Simulation summary

Calculations on the (110) surface of Ti5Ru4Rh (P4/mmm) (8.6 Å film) with HSE06 yield an electron work function of 4.60 eV. With PBEsol, we obtain for a Mg dopant on an In site (Mg_In) in fluorite-type AuIn₂ (1 in 16) (remark: doubtful) an electronic DOS in a window of about ±0.4 eV centered on the Fermi energy of 0.314 states/eV per atom. With PBEsol+DMFT, we obtain for ScTi₅Co₆(001) (Immm, #71) (6.3 Å film) a highest long-lived on-site d-electron moment in the paramagnetic (PM) phase of 0.285 μB, a max. instantaneous d moment of 1.667 μB and an effective mass enhancement of 1.378. With r2SCAN, we obtain for a Si dopant on an As site (Si_As) (5-fold site) in La₂Pd₄As₃Te (C222, #21) (1 in 9) an electronic DOS in a window of about ±0.4 eV centered on the Fermi energy of 0.403 states/eV per atom. With MACE-MPA-0 (machine-learned potential), we obtain for a neutral vacancy on the Sn sublattice (V_Sn) (next to 4 Si) in SnGe₂Si₄ (Imm2, #44) (28-atom cell, from the pure elements) (remark: doubtful: a label or description may not fit the structure that was computed) a formation energy E_f of 1.35 eV. With PBEsol, we obtain for BaSn2O3 (Cmcm) a formation energy from the elements of -1.89 eV/atom. Calculations on Si substituting for P in chalcopyrite CdGeP2 (I-42d) (6.25% Si) with SCAN+rVV10 yield a cell spin magnetic moment of 1 μB and a highest spin magnetic moment among all atomic sites of 0.172 μB. Calculations on Ba₃ZnN₂O(110) (P4/mmm, #123) (11.5 Å film) with r2SCAN yield an E_vac − E_CBM of 1.67 eV.